DFT results

Crystal  Symmetry  Theory  Result
triclinic C11H9Cl2NO2  No. 2  r²SCAN+rVV10  2p orbital population per C atom (occupied states) 2.7; occupied C 2p band centre relative to the VBM -4.71 eV; 1s orbital population per H atom (occupied states) 0.7; occupied H 1s band centre relative to the VBM -5.71 eV; 2p orbital population per O atom (occupied states) 4.4; occupied O 2p band centre relative to the VBM -3.91 eV
tetragonal YMg6Ti  No. 123  r²SCAN  average volume of yttrium atoms by Bader partitioning 23.5 Å³; average volume of magnesium atoms by Bader partitioning 19.8 Å³; average volume of titanium atoms by Bader partitioning 41.1 Å³
rhombohedral Ga3O3N  No. 166  HSE06  calculated bandgap energy 3.4 eV
monoclinic KSn2Se4  No. 8  r²SCAN+rVV10  3p orbital population per K atom (occupied states) 6.0; occupied K 3p band centre relative to the VBM -13.19 eV; 5s orbital population per Sn atom (occupied states) 1.4; occupied Sn 5s band centre relative to the VBM -7.12 eV; 5p orbital population per Sn atom (occupied states) 2.0; 4p orbital population per Se atom (occupied states) 4.6
orthorhombic Mg2GaO2(BO3)  No. 55  r²SCAN  electron effective mass along c 0.34 m_0; effective electron mass in the b direction 0.44 m_0; conduction-band effective mass along a 0.47 m_0
hexagonal SrFe3Si2  No. 194  r²SCAN  electric field gradient (EFG) Vzz at strontium nuclei -4.33 ×10²¹ V/m²; ηQ(Sr) 0.00; unsigned quadrupole coupling constant (QCC) of Sr 31.9 MHz; highest Sr NQR frequency 5.32 MHz; electric field gradient (EFG) Vzz at silicon nuclei 0.49 ×10²¹ V/m²; ηQ(Si) 0.00
Rb2NaAlAs2  Ibam  r²SCAN+rVV10  average volume of rubidium atoms by Bader partitioning 30.5 Å³; average volume of sodium atoms by Bader partitioning 9.8 Å³; average volume of aluminum atoms by Bader partitioning 8.2 Å³; average volume of arsenic atoms by Bader partitioning 45.7 Å³
rhombohedral Mg4Pt5Sn6  No. 160  r²SCAN  unscreened Drude plasma energy 5.78 eV; minimum principal-axis bare plasma energy ħω_p,min 5.03 eV; lowest plasmon frequency 14.64 eV; −Re(ε)/Im(ε) at a wavelength of 633 nm 1.4; solar absorptance αs (opaque) 29 %; T_vis of a 10 nm film 50 %
triclinic C24H19NO5S  No. 1  r²SCAN+rVV10  average volume per atom 10 Å^3/atom
Ti2ON2  P1  r²SCAN + spin-orbit coupling  spin-splitting energy ΔE (VB) 0.00 meV; spin splitting ΔCB 0.00 meV
NiCuSn2  P-3m1  r²SCAN  bulk modulus B0 107 GPa
rhombohedral Mg2CdPuO6  No. 146  r²SCAN+U  mean atoms-in-molecules (AIM) charge on Mg 1.76 e; mean atoms-in-molecules (AIM) charge on Cd 1.35 e; mean atoms-in-molecules (AIM) charge on Pu 2.65 e; mean atoms-in-molecules (AIM) charge on O -1.25 e
tetragonal Y3Rh2Ir  No. 123  r²SCAN  resistivity–mean free path product along the worst axis 23.9 ×10⁻¹⁶ Ω m²; transport spin polarisation -2 %
cubic Y3Al3Cr2O12  No. 230  HSE06  calculated bandgap energy 5.0 eV
BaCu2Ga2  C2/c  r²SCAN  calculated bandgap energy 0.0 eV
hexagonal Ru5Ir  No. 189  r²SCAN  ε″ (interband, 3 eV) 33; ε″ (interband, 5 eV) 9.1
orthorhombic CsAuUS3  No. 63  r²SCAN+rVV10  closest Au–S contact distance 2.41 angstrom; closest U–S contact distance 2.73 angstrom; closest Cs–S contact distance 3.51 angstrom
tetragonal Sc2MgGa9  No. 123  r²SCAN  ε″ (interband, 0.5 eV) 108; ε″ (interband, 0.75 eV) 58; ε″ (interband, 1 eV) 49; ε″ (interband, 1.25 eV) 52; ε″ (interband, 1.5 eV) 49; ε″ (interband, 2 eV) 35
Tl2HgUBr6  P1  r²SCAN+U  effective mass of electrons 37.00 m_0
monoclinic Rb2Na2PaSe4  No. 12  r²SCAN+rVV10  effective electron mass in the b direction 2.6 m_0
monoclinic Na2Pu2O7  No. 12  r²SCAN+U  average volume per atom 14 Å^3/atom
Y3NiGa5  P-62m  r²SCAN  position of the reflectivity dip 420 nm; reflectivity at the dip 48 %
hexagonal Ba2RhGa3  No. 194  r²SCAN  position of the reflectivity dip 510 nm; reflectivity at the dip 41 %
monoclinic NaLiPaSe3  No. 11  r²SCAN+rVV10  effective mass of electrons 26.00 m_0